Calculated properties

HSE06 on r2SCAN geometries run on InGaZnO4 in the amorphous state, In atom (bonded to 5 O; 2.89 Å from the defect) at interstitial H (charge +1; as a hydroxyl; nearest metals Zn at 2.5 Å, Ga at 2.5 Å, In at 2.6 Å, Zn at 2.6 Å and In at 2.9 Å) (remark: such values missed their lab check, which had only other elements; a learned potential made the glass; includes a lasting rearrangement of the glass) finished: nuclear quadrupole interaction constant C_Q(¹¹⁵In) = -143 MHz